DFT results

r²SCAN run on MnCrVSe4 (Cm), at 600 K finished: median free path (heat carriers) = 9.5 nm, median speed (heat carriers) = 2.3 km/s, median lifetime (heat carriers) = 4.0 ps